First-principles data

Within r²SCAN, HfPd2Ga2 (Pmmn) is found to have a real part of the dielectric function at 633 nm of 0.14 and an ε″(633 nm) of 18.